In3Pt2PdY3(11-21) (space group P-62m), outermost layer 2 Pt, subsurface 2 Y by r2SCAN meta-GGA → WF 3.67 eV
Sn4CaSr3O12(010) (space group Pm), outermost layer Sr2O2, subsurface 2 O, from the bulk band edges by r2SCAN meta-GGA → ionization potential 4.35 eV
SnGa4O7 (space group Pmn21), Ga self-interstitial by r²SCAN with HSE06 band edges (remark: further charges may be stable) → number of unpaired spins in charge state +3 0.00, number of unpaired spins in charge state +2 1, number of unpaired spins in charge state +1 0.00
NiZn2O4(011) (space group Imma), outermost layer a half-occupied layer of Ni, subsurface Zn by r2SCAN meta-GGA → WF 5.06 eV
TaInSrO5(10-2) (space group C2/c), outermost layer O, subsurface O and SrInTaO, from the bulk band edges by HSE06 hybrid DFT → ionization potential 6.58 eV
niobium arsenide (space group I41md), single copper impurity atom by r2SCAN meta-GGA (remark: it replaces Nb) → solution enthalpy at the solid solubility limit 2.15 eV, volume change ΔV 0.1 Å³ per solute atom
Ti3Pb2O8 (space group C2/m), Ti self-interstitial by r²SCAN+rVV10 with HSE06 band edges (remark: further charges may be stable) → E(+4/+3) - E_VBM 1.94 eV, E_CBM - E(+4/+3) 0.88 eV
CeNa2Sb2S6 (space group C2/m), N substitutional on S, lattice site 8j, frac. coords. 0.24 0.17 0.73, grown under conditions where the defect forms most readily by r²SCAN+rVV10 with HSE06 band edges (remark: further charges may be stable) → formation energy at the VBM for charge state +1 3.11 eV, formation energy at the VBM for charge state -1 3.50 eV